First-principles data

We ran r2SCAN with semicore states on an O atom (bonded to 1 In and 2 Ga at 1.83 to 2.16 Å) in amorphous In-Ga oxide (In:Ga = 3:1) (defect-free, quenched sample 7) (remark: such values missed their lab check; a learned potential made the glass) and found that its ¹⁷O C_Q is -4.18 MHz.

When an O atom (neighbours Ga at 1.85 Å (which has 4 O), Ga at 1.90 Å (4 O), Zn at 2.19 Å (5 O), Ga at 2.26 Å (5 O); 3.11 Å from the defect) at an O vacancy with one H 3.9 Å away (charge -1; as H on metal; the missing O was bonded to 1 Ga and 3 Zn; the metals nearest to the vacant site are Ga at 1.6 Å, Zn at 1.6 Å, Ga at 2.0 Å, Ga at 3.2 Å and Ga at 3.3 Å) in amorphous oxide with a metal composition of In:Ga:Zn = 1:3:2 is calculated with LAK on r2SCAN geometries (remark: such values missed their lab check; a learned potential made the glass; it may ionize in a larger cell; metals trap two of the electrons, and in HSE06 such forms are almost never as stable as charge +1), the ¹⁷O C_Q is 4.23 MHz and the asymmetry parameter η of the electric field gradient tensor is 0.76.

We ran r2SCAN with semicore states on an O atom (bonded to 3 Ga and 1 Zn at 1.88 to 2.14 Å) in amorphous Ga-Zn oxide (Ga:Zn = 1:2) (defect-free, quenched sample 6) (remark: such values missed their lab check; a learned potential made the glass; the sign means little, as η is near 1) and found that its ¹⁷O C_Q is -2.55 MHz.

We ran LAK on r2SCAN geometries on an O atom (bonded to 1 In and 2 Ga at 1.90 to 2.26 Å) in a-In-Ga-O (cation ratio In:Ga = 1:5) (quenched sample no. 4, free of defects) (remark: such values missed their lab check; a learned potential made the glass) and found that its ¹⁷O C_Q is 1.64 MHz.